Simulation summary

[r²SCAN+D3(BJ)] titanium nitride bromide (R-3m), cell parameters taken from ZrNBr (remark: doubtful: the result may have an error that comes from the set-up or the analysis): elastic constant C13 = -5.79 GPa
[SOGGA] FeH4Na2 (Fmmm), parallel magnetic moments: net moment = 0.14 μB per atom